With DFT-HSE06, we obtain for Cs1 H6 Ru1 Y1 [No. 216] a calculated smallest direct gap of 3.021 eV and a hole mass (harmonic mean over directions) of 3.269 m_e.

Calculations on Ag1 K1 Te1 [No. 194] with DFT (LDA) yield a calculated smallest direct gap of 0.244 eV.

With MN12-SX, we obtain for monoclinic Ga2S3 [Cc] (at 8 GPa) a calculated smallest direct gap of 3.426 eV. Experiment gives Ga2S3 (Cc) at ambient pressure a band gap of 3.2 eV.

Calculations on Zn7S4TeSe2 [Cm] with DFT-HSE06 yield a calculated smallest direct gap of 1.925 eV.

With DFT-HSE06, we obtain for Ag1 Au1 Ge1 Te4 Zn1 [No. 82] (keeping the AgAuCdGeTe4 lattice) a calculated smallest direct gap of 0.289 eV.

Calculations on zinc-blende GaN [F-43m] (-1.5% uniaxial strain along [111]) with DFT-r2SCAN yield a calculated smallest direct gap of 2.100 eV. Measurements on unstrained GaN (zincblende, F-43m) find a band gap of 3.3 eV (0 K, direct).

Calculations on Cd1 Se1 Te1 Zn1 [No. 160] with DD-RSH-CAM yield a calculated smallest direct gap of 1.774 eV.

With DFT-HSE06, we obtain for CZTS [No. 121] a calculated smallest direct gap of 1.158 eV.

Calculations on Al2AsSb [P-4m2] (+2.4% biaxial strain in the (001) plane) with vdW-DF-cx yield a calculated smallest direct gap of 0.570 eV.

With DFT (LDA), we obtain for Ba2 Nb2 O7 [No. 12] a calculated smallest direct gap of 4.220 eV.

With LAK, we obtain for WSnO4 [Pnna] a calculated smallest direct gap of 1.766 eV. In experiments on WSnO4 (β, cubic, P213), the band gap is 2.6 eV.

With revTPSS, we obtain for Br1 La1 Te1 [No. 129] (keeping the LaTeCl lattice) a calculated smallest direct gap of 0.292 eV.

Calculations on Cu3 Ga2 O6 Sc1 [No. 164] with DFT (LDA) yield a calculated smallest direct gap of 1.538 eV.

With DFT-r2SCAN, we obtain for Al2 Ga1 N1 P2 [No. 156] (biaxially strained by -1% in the (0001) plane) a calculated smallest direct gap of 0.486 eV.

Calculations on C2 K2 Mg1 O6 [No. 166] with WC yield a calculated smallest direct gap of 4.162 eV.

With HLE17, we obtain for Cs1 I1 O6 Ti1 [No. 149] (biaxially strained by -3% in the (0001) plane) a calculated smallest direct gap of 2.640 eV.

With HISS, we obtain for cadmium cyanamide [No. 166] (+1.5% [11-20] uniaxial strain) a calculated smallest direct gap of 4.285 eV.

Calculations on Ag2 F3 Rb1 [No. 71] (keeping the RbNa2F3 lattice) with DFT-r2SCAN yield a calculated smallest direct gap of 1.673 eV.

Calculations on YIn2AlN4 [I-4] with mTASK yield a calculated smallest direct gap of 2.717 eV.

Calculations on Be2Hg2STe3 [Pmm2] (-1% biaxial strain in the (001) plane) with DFT-HSE06 yield a calculated smallest direct gap of 0.924 eV, an energy relative to the unstrained cell of 1.202 meV/atom and a mean in-plane stress, positive in tension of -0.751 GPa.

Calculations on calcium metagermanate perovskite [No. 62] ((100) in-plane biaxial strain of -2.25%, no out-of-plane cell relaxation) with DFT-HSE06 yield a calculated smallest direct gap of 4.659 eV.

Calculations on vacancy-ordered double perovskite rubidium hexabromostannate [No. 225] (biaxially strained by +2.25% in the (001) plane) with DFT-PBEsol yield a calculated smallest direct gap of 1.121 eV.

With PBE0, we obtain for Hf2 N2 S1 [No. 164] a calculated smallest direct gap of 3.721 eV.

Calculations on Cs1 Hg1 Na1 S2 [No. 119] with PBEsol0 yield a calculated smallest direct gap of 2.444 eV.

Calculations on Bi1 I6 In1 K2 [No. 148] with optB88-vdW yield a calculated smallest direct gap of 1.238 eV.

Calculations on ReNCl4 [I4] (at 2 GPa) with TASK yield a calculated smallest direct gap of 1.522 eV.

With DD-r²SCANH, we obtain for Al1 In2 N4 Sc1 [No. 12] a calculated smallest direct gap of 3.316 eV.

With LC-ωPBE, we obtain for Br1 Cl1 H2 K4 O2 [No. 6] a calculated smallest direct gap of 10.72 eV.

With DFT-r2SCAN, we obtain for Mg2 S1 Se1 [No. 115] (-1.2% [001] uniaxial strain) a calculated smallest direct gap of 3.499 eV.

With DD-r²SCANH, we obtain for O8 S1 Se1 Te2 [No. 8] (biaxially strained by +1% in the (010) plane) a calculated smallest direct gap of 5.329 eV.

Calculations on Au2 Cu1 Fr1 S2 [No. 12] with DFT-HSE06 yield a calculated smallest direct gap of 2.756 eV.

Calculations on BaLaAuS2Se [Cmcm] with DD-PBE0 yield a calculated smallest direct gap of 2.603 eV.